First-principles data

| Crystal | Symmetry | System | Theory | Remark | Result |
|---|---|---|---|---|---|
| NiFe | #166 | (10-10) slab, 5.7 Å film | DFT-LDA | - | density of states within about 0.2 eV of the Fermi energy 1.161 states/eV per atom; spin polarization around the Fermi energy -70.21 %; largest local magnetic moment (spin contribution) 2.956 μ_B |
| RuO2 | P42/mnm | (100) surface, 4.5 Å film | r2SCAN meta-GGA | - | density of states within about 0.2 eV of the Fermi energy 0.857 states/eV per atom |
| CrPAs | #12 | (100) slab, 7.3 Å film | DFT (PBE) | doubtful | density of states within about 0.2 eV of the Fermi energy 0.706 states/eV per atom |
| Ru2CuAl6 | #12 | (100) slab, 8.4 Å film | WC | - | density of states within about 0.2 eV of the Fermi energy 0.359 states/eV per atom |
| bcc Fe | - | (110) slab, 4.0 Å film | PW91 | - | density of states within about 0.2 eV of the Fermi energy 1.218 states/eV per atom; spin polarization around the Fermi energy -47.85 %; largest local magnetic moment (spin contribution) 2.520 μ_B |
| NaAlGe | #129 | (100) slab, 6.3 Å film | MS2 | - | density of states within about 0.2 eV of the Fermi energy 0.302 states/eV per atom |
| NiAs | - | thin film exposing the (11-20) face, about 7 Å thick, with Cr for the outermost Ni | PW91 | - | density of states within about 0.2 eV of the Fermi energy 0.976 states/eV per atom; spin polarization around the Fermi energy -15.03 %; largest local magnetic moment (spin contribution) 2.857 μ_B |
| Ag3Cd | #194 | (0001) slab, 4.8 Å film | revPBE | doubtful | density of states within about 0.2 eV of the Fermi energy 0.416 states/eV per atom |
| WMo | - | (001) film, about 9 Å thick ({110} on the underlying cubic axes) | DFT (PBEsol) | - | density of states within about 0.2 eV of the Fermi energy 0.835 states/eV per atom |
| NiCu5 | #12 | (100) slab, 8.2 Å film | optB88-vdW | - | density of states within about 0.2 eV of the Fermi energy 0.455 states/eV per atom |
| FeNiB2 | #11 | - | r2SCAN meta-GGA | - | density of states within about 0.2 eV of the Fermi energy 0.320 states/eV per atom |
| SrAgCuSi | R3m | (11-20) surface, 6.3 Å film | DFT (PBEsol) | - | density of states within about 0.2 eV of the Fermi energy 0.442 states/eV per atom |
| bcc Ta | - | (001) slab, 16.6 Å film | DFT (PBE) | - | density of states within about 0.2 eV of the Fermi energy 1.139 states/eV per atom |
| MnP-type CrP | - | - | optB88-vdW | - | density of states within about 0.2 eV of the Fermi energy 0.797 states/eV per atom |
| orthorhombic PdS2 | Pbca | (010) surface, 11.2 Å film | DFT (PBEsol) | doubtful | density of states within about 0.2 eV of the Fermi energy 0.194 states/eV per atom |
| TaW | - | thin film exposing the (100) face, about 11 Å thick | DFT (PBEsol) | - | density of states within about 0.2 eV of the Fermi energy 0.953 states/eV per atom |
| W2MoGeSi5 | #42 | - | DFT-LDA | doubtful | density of states within about 0.2 eV of the Fermi energy 0.094 states/eV per atom |
| SnCuO2 | P4mm | sheet, 4 layers | vdW-DF-cx | doubtful | density of states within about 0.2 eV of the Fermi energy 0.475 states/eV per atom |
| Si5C3 | #8 | (010) slab, 4.8 Å film | vdW-DF-C09 | - | density of states within about 0.2 eV of the Fermi energy 0.113 states/eV per atom |
| AgAl5 | C2/m | - | PW91 | - | density of states within about 0.2 eV of the Fermi energy 0.347 states/eV per atom |
| ordered W0.5Mo0.5Si2 | - | thin film exposing the (100) face, about 8 Å thick ({001} on the underlying tetragonal axes), with As for the outermost Si | DFT (PBE) | - | density of states within about 0.2 eV of the Fermi energy 0.738 states/eV per atom |
| ordered W0.5Mo0.5N | #25 | (110) slab, 5.0 Å film | r2SCAN meta-GGA | - | density of states within about 0.2 eV of the Fermi energy 0.512 states/eV per atom |
| GeIn2Te4 | #166 | - | rev-vdW-DF2 | - | density of states within about 0.2 eV of the Fermi energy 0.292 states/eV per atom |
| MnNi2Ge2 | #63 | (001) slab, 14.4 Å film | r2SCAN meta-GGA | doubtful | density of states within about 0.2 eV of the Fermi energy 1.366 states/eV per atom |
| TaSnS4 | P2/m | sheet, 2 layers | DFT-LDA | - | density of states within about 0.2 eV of the Fermi energy 0.392 states/eV per atom |
| TaWO4 | #109 | (110) slab, 7.4 Å film | r2SCAN meta-GGA | - | density of states within about 0.2 eV of the Fermi energy 0.197 states/eV per atom |
| InGaNAs | #156 | - | DFT (PBEsol) | - | density of states within about 0.2 eV of the Fermi energy 0.109 states/eV per atom |
| rock-salt TiC | #225 | (001) slab, 17.2 Å film | r2SCAN meta-GGA | - | density of states within about 0.2 eV of the Fermi energy 0.125 states/eV per atom |
| TiMoN2 | #164 | (11-20) slab, 9.9 Å film | DFT (PBE) | - | density of states within about 0.2 eV of the Fermi energy 0.470 states/eV per atom |
| Sc2Pb | P63/mmc | (10-10) surface, 4.4 Å film | DFT-LDA | - | density of states within about 0.2 eV of the Fermi energy 1.566 states/eV per atom |
| MnFe | P4/mmm | (110) surface, 3.4 Å film | DFT-LDA | doubtful | density of states within about 0.2 eV of the Fermi energy 2.011 states/eV per atom |
| MgLu | - | thin film exposing the (11-20) face, about 10 Å thick | DFT (PBE) | - | density of states within about 0.2 eV of the Fermi energy 1.368 states/eV per atom |